First-principles data

| Formula | Symmetry | System | Method | Remark | Result |
|---|---|---|---|---|---|
| AsTeSe2 | P1 | - | a calculation of effective masses (r2SCAN on HSE06's structure, without spin-orbit coupling) | - | separation ΔE between the top valence band and the next lower band at the hole band edge 0.35 eV |
| InBrF2 | C2/m | (001) surface | r2SCAN+rVV10 | - | ionization potential (IP) 8.02 eV |
| TiMg4N4 (101) surface | P-1 | - | r2SCAN | - | E_surf 1.68 J m⁻² |
| Cu2CdSiSeS3 | Cm | temperature: 300 | HSE06 | - | κL along the highest-κL direction (BTE, HSE06, 300 K) 4.51 W/(m·K); direction-averaged LTC in the isotopically pure limit at 300 K (phonon BTE at the HSE06 level) 3.98 W/(m·K); HSE06-BTE ratio of four-phonon to total scattering for heat-conducting modes at T = 300 K 14.3 %; phonon mean-free-path at a normalised accumulated thermal conductivity of 0.5 at 300 K (Peierls–Boltzmann equation, HSE06) 126.1 nm; phonon thermal conductivity along a at 300 K from the BTE with HSE06 force constants 4.51 W/(m·K); phononic thermal conductivity κph parallel to the crystallographic b axis at 300 K from the BTE at the HSE06 level 4.19 W/(m·K) |
| MnMg2F6 | P-31m | - | r2SCAN+U | - | heat of formation -3.53 eV atom⁻¹ |
| ω-Al7Cu2Rh (113) surface | - | - | r2SCAN | - | electron work function 4.33 eV |
| Bi2O3 | P-421c | (100) surface | r2SCAN | - | E_surf 0.39 J m⁻² |
| magnesioferrite (magnesium ferrite) | - | - | Meep, on r2SCAN with the gap of HSE06 | - | wire-grid polarizer extinction ratio at 248 nm 2.8 dB; wire grid polarizer transmission (248 nm) 90 % |
| ScEr3S6 | P21/m | - | r2SCAN+rVV10 | - | κL along a at 300 K (BTE, r2SCAN) 2.94 W/(m·K); BTE-calculated b-direction phonon thermal conductivity κph at 300 K in r2SCAN 4.79 W/(m·K); lattice thermal conductivity along [001] at 300 K obtained by solving the BTE with r2SCAN force constants 2.77 W/(m·K); phonon MFP at 50% of cumulative κL at 300 K from the Boltzmann transport equation with r2SCAN 42.3 nm; r2SCAN-BTE orientationally averaged lattice thermal conductivity at 300 K in the isotopically pure limit 3.51 W/(m·K); four-phonon scattering rate of heat-carrying phonons normalized to their total rate at 300 K (Boltzmann equation, r2SCAN functional) 4.5 % |
| AgCrF4 | P21/c | - | r2SCAN | - | mean atomic volume 13.2 Å³ per atom |
| Sc2BC2 (110) surface | I4/mmm | - | r2SCAN | - | electron work function 3.22 eV |
| Sr6MgSnB6O18 | R-3 | - | r2SCAN | - | mean atomic volume 12.1 Å³ per atom |
| Ba3O | P63/mcm | - | r2SCAN | - | mean atomic volume 43.7 Å³ per atom |
| CeTh3O8 | R-3m | - | r2SCAN | - | mean atomic volume 14.3 Å³ per atom |
| FeMoSi | Pnma | - | r2SCAN | - | B0 207 GPa |
| GaMoO3 | C2/c | - | Boltzmann equation in r2SCAN+U | without scattering by spins | lattice thermal conductivity anisotropy κ_max/κ_min at 300 K (r2SCAN+U) 1.48; smallest principal value of the r2SCAN+U lattice thermal conductivity tensor at 300 K 11.83 W/(m·K); average lattice thermal conductivity at 300 K from the Boltzmann transport equation with r2SCAN+U 14.49 W/(m·K) |